First-principles data

With rev-vdW-DF2//r²SCAN+rVV10, we obtain for the reaction O-H* + HfCl4 → O-HfCl3* + HCl at a full inhibitor layer of bis(dimethylamino)dimethylsilane (bound by SiMe2(NMe2)2 + H* → SiC4H12N* + C2H7N; 1.7 per nm²), less one molecule per cell, on a-HfO2 with a surface OH coverage of 6.7 per nm² (1.19 nm² cell) (remark: not checked against measurements; one patch of a glass that a learned potential made) a reaction energy between isolated reactants and isolated products of -1.01 eV.

Calculations on the dissociation of adsorbed CH2NH2 into adsorbed CH2NH and H on the Co/Si-terminated CoSi(100) surface with optB88-vdW//rev-vdW-DF2 (remark: not checked against measurements) yield a ΔEr (each adsorbed species calculated separately) of 0.03 eV.

Calculations on the reaction SiMe2(C2H4CF3)(NMe2) → C7H15F3NSi* + H* (by C-H scission; SiMe2(C2H4CF3)(NMe2) = (dimethylamino)dimethyl(3,3,3-trifluoropropyl)silane) on clean W(110) surface (1.13 nm² cell) with optB88-vdW//r²SCAN+rVV10 (remark: not checked against measurements) yield a reaction energy with the products still adsorbed and the surface annealed, referenced to the separated reactants of -2.06 eV.

Calculations on the reaction HfCp(NMe2)3 → Hf(C5H5)(NMe2)2* + NMe2* (HfCp(NMe2)3 = (cyclopentadienyl)tris(dimethylamido)hafnium) at a full inhibitor layer of trimethylamine (bound by NMe3 → C3H8N* + ½ H2; 3.2 per nm²), less one molecule per cell, on clean Ru(0001) surface (1.57 nm² cell) with r²SCAN+rVV10 (remark: not checked against measurements; the inhibitors move aside, over an unknown barrier) yield a final-state energy with products adsorbed, relative to reactants at infinite separation of 0.68 eV.

Calculations on the reaction BC* → B* + C* on Ir(111) with rev-vdW-DF2 (remark: not checked against measurements) yield a ΔEr (each adsorbed species calculated separately) of -0.36 eV.

With rev-vdW-DF2//r²SCAN+rVV10, we obtain for the reaction Cl* + H* → HCl(g) (recombinative desorption) at neighbouring atoms of two dimers in one row (Si-Cl and Si-H) on Si(001)-(2×1), otherwise clean, 1 subsurface Ga atom under the site (2.36 nm² cell) (remark: not checked against measurements) a reaction energy with products at infinite separation of 2.35 eV.

Calculations on the reaction N-H* + SiMe3(NMe2) → N-SiMe3* + HNMe2 (SiMe3(NMe2) = (dimethylamino)trimethylsilane) on α-cristobalite SiO2(101) slab terminated with NH2 at 4.9 groups/nm² (1.63 nm² cell) with optB88-vdW//r²SCAN+rVV10 (remark: not checked against measurements; the slab has a lower form; the surface is metastable, as it has a lower form) yield a final-state energy with products adsorbed, relative to reactants at infinite separation of -1.00 eV, a reaction energy between isolated reactants and isolated products of -0.50 eV and a by-product desorption energy of 0.50 eV.

With optB88-vdW//rev-vdW-DF2, we obtain for AlHCl(ads) → AlCl(ads) + H(ads) on Al-terminated RuAl(100) (remark: this method puts whole depositions too far uphill) a ΔEr (each adsorbed species calculated separately) of 0.57 eV.

With optB88-vdW//r²SCAN+rVV10, we obtain for the reaction SiH3(NiPr2) → SiH2(NiPr2)* + H* (SiH3(NiPr2) = (diisopropylamino)silane) at a full inhibitor layer of butanethiol (bound by BuSH → C4H9S* + ½ H2; 5.9 per nm²), less one molecule per cell, on clean Mo(110) surface (1.54 nm² cell) (remark: not checked against measurements; other bonds change too) a final-state energy with products adsorbed, relative to reactants at infinite separation of -0.23 eV.

Calculations on the reaction CH2C(O)CHC(CH)O* → CH2C(O)CHC(C)O* + H* on Co(0001) with optB88-vdW//rev-vdW-DF2 (remark: not checked against measurements) yield a ΔEr (each adsorbed species calculated separately) of 0.12 eV.

Calculations on the reaction Ni(cyclo[CCHCHCHCH])(CH2CHCH2)* → Ni(CH2CHCH2)* + cyclo[CCHCHCHCH]* on Ni/Si-terminated NiSi(111) with rev-vdW-DF2 (remark: this method puts whole depositions too far uphill) yield a ΔEr (each adsorbed species calculated separately) of -0.64 eV.

With rev-vdW-DF2, we obtain for the reaction hfac* + O* → CF3C(O)CC(CF3)O* + OH* on Rh(211) (hfac: hexafluoroacetylacetonate) (remark: not checked against measurements) a ΔEr (each adsorbed species calculated separately) of 0.21 eV.